Calculated properties

With r²SCAN+rVV10//rev-vdW-DF2, we obtain for AlH(CH3) adsorbed on the Al-terminated (110) face of Al3Ti after preadsorption of 3.6 CH3CH(CH3)O species per nm² (1.4 nm² cell) (remark: the same calculation in rev-vdW-DF2 missed its lab check on clean surfaces; the layer rearranges into a higher form than its reference, and a lower one may exist) a ΔE_f vs. Al(s) and CH4(g) of -0.46 eV and an E_ads − E_ads(clean surface), positive if weaker of -0.24 eV.
With HISS, we obtain for interstitial H near the interface of amorphous HfO2 on amorphous SiO2 (0.1 Å into the amorphous HfO2 from interface 1, bonded to 1 O at charge +1, bonded to 1 Si at charge -1, Fermi level at the VBM of amorphous HfO2, against H2 molecules) (remark: one site in one model; the H stays a proton, with its electrons on the stack's own atoms; not checked against measurements) a ΔE_f, charge state 0 of 2.37 eV.
Calculations on an In vacancy near the pseudomorphic In0.5Ga0.5As/InP(001) interface (8.1 Å into the In0.5Ga0.5As from interface 1, at a site bonded to 4 As, Fermi level at the VBM of In0.5Ga0.5As, against tetragonal In) with HISS (remark: one site in one model; the defect moves or rebonds away from this site; a hybrid's energy for a metal is a doubtful reference; not checked against measurements) yield a ΔE_f, charge state +3 of 2.84 eV, a ΔE_f, charge state +2 of 3.28 eV and a ΔE_f, charge state 0 of 4.37 eV.
Calculations on interstitial oxygen in amorphous Ga2O3 (at a site where it rests at charge 0 as a peroxide ion, with O bonded to Ga at 1.93 Å, Ga at 1.95 Å, and O bonded to Ga at 1.93 Å, Fermi level at the conduction band minimum, against ½O2) with r2SCAN (remark: a learned potential made the glass; not checked against measurements, and a related check on crystals missed; a single hole may be bound too weakly; one site in one model; includes a lasting rearrangement of the glass) yield a ΔE_f (charge -1) of -0.24 eV.